DFT results

Calculations on NaSr2SiI (P4mm) (+6.75% shear strain between [100] and [001]) with r²SCAN yield a wavenumber of the lowest-lying optical phonon at the Brillouin zone centre (negative if imaginary) of 42.89 cm^-1.
With GGA-PBE, we obtain for LaRe3Si2 (P6/mmm) a computed bandgap energy of 0.0 eV.
With PET-OMat-S (machine-learned potential), we obtain for Hf3ZrCN3 (R3m) (uniaxial ε_[0001] = +1%, ε_⊥ = 0) a strain energy E_s of 1.459 meV per atom and a uniaxial normal stress (compression negative) of 3.857 GPa.
With SevenNet-0 (machine-learned potential), we obtain for KTiSn2O6 (Amm2) an E_form of -1.9 eV/atom.
Calculations on Na4PtPdC4 (P-3m1) with WC (remark: doubtful) yield a hole conductivity effective mass (directional harmonic mean) of 0.638 m₀.
With PET-OMAD-S (machine-learned potential), we obtain for MgZn3O4 (P3m1) ((0001)-plane biaxial strain: +1.2%) a strain energy E_s of 2.173 meV per atom and a mean in-plane stress (negative in compression) of 2.419 GPa.
With PBEsol+D3(BJ), we obtain for zinc-blende copper monoiodide a computed direct band gap of 1.666 eV. In the lab, it shows a band gap of 3.06 eV (sphalerite, 298 K).
With MACE-MPA-0 (machine-learned potential), we obtain for Pb3Mg2S4Se (R3m) a polycrystalline shear modulus in the Voigt-Reuss-Hill approximation of 26.50 GPa, an E_VRH of 68.44 GPa, a Voigt-Reuss-Hill Poisson ratio ν_VRH of 0.291, a polycrystalline longitudinal sound velocity of 3.846 km s⁻¹, a transverse elastic wave velocity in the polycrystal of 2.088 km s⁻¹ and a θ_D from elastic constants of 240.6 K.
With r²SCAN, we obtain for orthorhombic dinickel germanide (remark: doubtful: the average over energy may be far from the value at the Fermi level itself, and can even change the other way) an average DOS within approximately ±0.4 eV of the Fermi level of 0.464 states/eV per atom.
With GGA-PBE, we obtain for Mg2PdZn (P4/mmm) (ε_[110] = -2%, uniaxial) an average DOS within approximately ±0.2 eV of the Fermi level of 0.307 states/eV per atom and a uniaxial normal stress (compression negative) of -2.435 GPa.
With r²SCAN, we obtain for Sc3In2N5 (R-3m) an E_form of -1.3 eV/atom.
Calculations on NbW3Te8 (Pmm2) with r²SCAN (remark: doubtful) yield an average DOS within approximately ±0.4 eV of the Fermi level of 0.283 states/eV per atom.
With GGA-PBEsol, we obtain for Bi2InGaO6 (P-6m2) (P = 3 GPa) a relative volume change of -1.925 %.
With r²SCAN, we obtain for In5GaAs6 (P-4m2) an atomic volume of 27 A^3/atom.
Calculations on WMo2VS8 (Pm) with r2SCAN+D3(BJ) yield a computed bandgap energy of 0.0 eV.
Calculations on Zr2TiS6 (P-3m1) with GGA-PBE yield an atomic volume of 19 A^3/atom.
With GGA-PBEsol, we obtain for AgSn2Sb2 (P-3m1) (P = 2 GPa) an atomic volume of 24 A^3/atom.
Calculations on KAgTe (P4/nmm) (ε_[100] = +0.5%, uniaxial) with HSE03 yield a computed direct band gap of 1.434 eV.
Calculations on PbCdCl4 (P4/mmm) with PET-MAD-S 1.6 (machine-learned potential) yield a wavenumber of the lowest-lying optical phonon at the Brillouin zone centre (negative if imaginary) of -86.63 cm^-1.
Calculations on FeI3O9 (P63) with GGA-PBE (remark: not the ground state) yield an atomic volume of 16 A^3/atom.
Calculations on BaHg2Si2Se7 (Pc) with GGA-PBEsol yield an atomic volume of 29 A^3/atom.
Calculations on In7P6As (R3m) ((0001)-plane biaxial strain: +1.6%) with GFN1-xTB (tight binding) yield an atomic volume of 27 A^3/atom.
With PBE+D3(BJ), we obtain for AlB7N8 (Imm2) (P = 8 GPa) (remark: doubtful) a conduction-band effective mass of 0.99 m₀.
With PBE+D3(BJ), we obtain for Nb2Mo2O11 (R-3m) a C33 of 34.32 GPa, a C44 of 20.97 GPa and a Voigt-Reuss-Hill Poisson ratio ν_VRH of 0.259.
Calculations on CuMg4As3 (P-6m2) (P = 6 GPa) with PBE+D3(BJ) yield an average DOS within approximately ±0.2 eV of the Fermi level of 0.262 states/eV per atom.
With GGA-PBEsol, we obtain for Cs2IBr (P4/mmm) a hole conductivity effective mass (directional harmonic mean) of 1.087 m₀.
Calculations on vacancy-ordered double perovskite Rb2SnBr6 (Fm-3m) (+1% biaxial strain in the (110) plane, other dimensions held) with GGA-PBE yield a mean nearest-neighbour distance of 2.928 Å, a shortest Br–neighbor distance in the first coordination shell of 2.653 Å and a d_max from Br to its first coordination shell of 2.655 Å.
Calculations on KAs4O6I (P6/mmm) (under biaxial strain of +1.5% in the (0001) plane, other dimensions fixed) with GGA-PBE yield a mean nearest-neighbour distance of 2.128 Å, a shortest As–neighbor distance in the first coordination shell of 1.854 Å and a d_max from As to its first coordination shell of 1.854 Å.
Calculations on ZrTa2WC4 (Cmmm) (under biaxial strain of +3% in the (010) plane, other dimensions fixed) with WC yield an average DOS within approximately ±0.2 eV of the Fermi level of 0.326 states/eV per atom, a strain energy E_s of 49.07 meV per atom and a mean in-plane stress (negative in compression) of 21.55 GPa.
With r²SCAN, we obtain for Au3CuSn4 (P2/m) (ε_[001] = -1%, uniaxial) an atomic volume of 22 A^3/atom.
With r2SCAN+D3(BJ), we obtain for W2SSe2Te (Cm) a unit cell dimension a of 13.50 Å, a b lattice parameter of 3.325 Å, a c-axis lattice parameter of 5.753 Å, a ρ_calc of 8.931 g/cc, a mean nearest-neighbour distance of 2.501 Å and a conventional unit cell angle β of 99.25 °.
With GGA-PBE, we obtain for cubic lanthanum aluminium oxide (Pm-3m) ((111)-plane biaxial strain: +3%) a unit cell dimension a of 3.880 Å, a ρ_calc of 6.089 g/cc, a mean nearest-neighbour distance of 2.093 Å, a shortest O–neighbor distance in the first coordination shell of 1.940 Å, a d_max from O to its first coordination shell of 1.940 Å and an ε_⊥ (normal to the (111) plane) of -1.331 %. Measurements on unstrained LaAlO3 (cubic perovskite, Pm-3m) find a = 3.791 Å. Measurements on unstrained LaAlO3 (pseudocubic perovskite, R-3c) find a density of 6.51 g/cm³ (single crystal, 298 K).